Q: What does optB86b-vdW give for orthorhombic yttrium zirconium oxide (Y₂ZrO₅) [Cmcm, orthorhombic]?
A: The calculated smallest direct gap is 2.023 eV.

Task: estimate the vdW-DF2 result for hexagonal BaGeTeO₆ [P-6c2, hexagonal].
Answer: electron effective mass 0.48 electron masses

Task: estimate the DFT-HSE06 result for monoclinic Rh₂Ba₂Si₃Ge₃ [C2, monoclinic] (-1.5% uniaxial strain along [001]).
Answer: volume 20 Å³ per atom

Q: What does DFT-r2SCAN give for rhombohedral indium aluminum nitride (InAlN₂) [R-3m, rhombohedral] (at 7.5 GPa)?
A: The change in volume is -3.073 %.